{"formula": "HfO₂", "sg": "Pca2₁", "case": "Lu_{Hf} defect, defect charge 0, electron spin 1/2, point symmetry ~C1", "xc": "PBEsol on HSE06 geometries", "remark": "a lower, rearranged state exists; the defect's images may have set the spin's place; the electron may be partly the host's own", "total net spin on hafnium atoms [electrons]": -0.03, "total net spin on lutetium atoms [electrons]": 0.02, "total net spin on oxygen atoms [electrons]": 1.01}